{"compound": "thermal atomic layer deposition of W on W(110) from WOCl4 and HCOOH, with WOCl4 dosed first", "system": "doses: 10 Pa for 2 s then 100 Pa for 10 s, with 5 s purges", "method": "a mean-field microkinetic model on optB88-vdW//rev-vdW-DF2 (worse than guessing on published processes)", "remark": "this model missed its lab check; saturation is unsure, as dense layers rebuild the surface; no growth of W, with solid WCl3 favoured; that may be false, as this functional puts deposition too far uphill", "net W growth per cycle at 200 °C [atoms/nm²]": 0.00}